Zr3Pd3CdAs2 [Imm2] by r2SCAN+rVV10 -> volume 19.7 A^3/atom
La4Ni13 [R-3m] by r2SCAN -> volume 15.5 A^3/atom
Ni2Ir3B3 [Imm2] by r2SCAN -> volume 10.3 A^3/atom
Sr6CrTi5IrV11O48 [P1] by r2SCAN -> volume 14.2 A^3/atom
MgV4O10 [P-1] by r2SCAN+U -> volume 12.1 A^3/atom
Rh3PdIn4 [Im-3m] by r2SCAN+rVV10 -> volume 16.5 A^3/atom
Sr3Mg2RuO3 [P4/nmm] by r2SCAN -> volume 17.0 A^3/atom
TaOCl2 [C2/m] by r2SCAN+rVV10 -> volume 19.9 A^3/atom
Al2S3 [Cc] by HSE06+D3 -> volume 20.6 A^3/atom
Ti4CuAu3 [Pmmn] by r2SCAN -> volume 16.2 A^3/atom
Pb7PdCr8O32 [P1] by r2SCAN -> volume 14.8 A^3/atom
Mo2Te3Se [R3m] by r2SCAN+rVV10 -> volume 24.4 A^3/atom